Task: estimate the PW6B95-D3(BJ)//ωB97X-D3(BJ) result for the gas-phase reaction between SiH2Cl2 and GeH2 yielding the insertion product GeH3SiHCl2 (remark: the same calculation in ωB97M-V missed its lab check on activation energies; a lower saddle may exist).
Answer: enthalpy of activation at 298 K (singlet pathway, from separated reactants) -23.8 kJ mol⁻¹

Q: What does PBE0-D3(BJ)//ωB97X-D3(BJ) give for the gas-phase abstraction Nb((CH3)3CN)(N(CH3)2)3 + CH3 → Nb((CH3)3CN)(CH3NCH2)(N(CH3)2)2 + CH4 (remark: the same calculation in ωB97M-V missed its lab check on activation energies)?
A: The Δ‡H at 298 K (doublet PES, referenced to separated reactants) is 16.3 kJ mol⁻¹.

Q: What does CCSD(T)//ωB97X-D3(BJ) give for the gas-phase protolysis WO(NH2)2F2 + NH3 → WO(NH2)3F + HF (remark: the same calculation in ωB97M-V missed its lab check on activation energies; the saddle lies below the separated products; its basis overbinds saddles with such heavy atoms, so the barrier is probably too low)?
A: The enthalpy of activation at 298 K (singlet pathway, from separated reactants) is 33.5 kJ mol⁻¹.

Task: estimate the PW6B95-D3(BJ)//ωB97X-D3(BJ) result for the gas-phase reaction between NiCl2 and SiCl2 yielding the insertion product Ni(SiCl3)Cl (remark: the same calculation in ωB97M-V missed its lab check on activation energies; spin-contaminated).
Answer: enthalpy of activation at 298 K (singlet pathway, from separated reactants) -30.1 kJ mol⁻¹

Task: estimate the ωB97M-V//ωB97X-D3(BJ) result for the gas-phase protolysis Hf(N(CH3)2)4 + (CH3)2NNH2 → Hf(CH3N(CH3)NH)(N(CH3)2)3 + HN(CH3)2 (remark: this method missed its lab check on activation energies).
Answer: enthalpy of activation at 298 K (singlet pathway, from separated reactants) -28.9 kJ mol⁻¹

Task: estimate the PW6B95-D3(BJ)//ωB97X-D3(BJ) result for the gas-phase oxidative addition PtCl2(CO) + HBr → PtHBrCl2(CO) (remark: the same calculation in ωB97M-V missed its lab check on activation energies).
Answer: enthalpy of activation at 298 K (singlet pathway, from separated reactants) -8.5 kJ mol⁻¹

Q: What does r2SCAN-D4//ωB97X-D3(BJ) give for the gas-phase reaction Hf(CH3O)(MeCp)2(CH3) + HOSiH2OSiH2OH → Hf(OSiH2OSiH2OH)(CH3O)(MeCp)2 + CH4 (path: direct proton transfer from the second OH; second reactant: a molecular model of a pair of neighbouring silanols; surface modeled: silica) (remark: not checked against measurements)?
A: The enthalpy of activation at 298 K (singlet pathway, from separated reactants) is -8.6 kJ mol⁻¹.

Q: What does ωB97M-V//ωB97X-D3(BJ) give for the homogeneous gas reaction in which MoF5 and SiH2I2 swap ligands to yield MoF4I and SiH2FI (remark: not checked against measurements)?
A: The Δ‡H at 298 K (doublet PES, referenced to separated reactants) is 10.3 kJ mol⁻¹.